hydroxylated (0001) surface of wurtzite ZnO with 5.6 bridging OH groups per nm², surface O atom (bonded to H and Zn, and to Al of the adsorbate; donating an H bond to O; 0.6 Å above the adsorbate-free surface's top heavy atom) beside reacted AlEt3 (split into C4H10Al (on O) and C2H5 (on Zn)), coverage 0.92 per nm² by r2SCAN ΔSCF on r2SCAN+rVV10 geometries (remark: its lab check passed, but had no case like this; the slab has an unscreened polarization field; other products may be lower) => final-state contribution to the O 1s core-level shift relative to the substrate peak 1.32 eV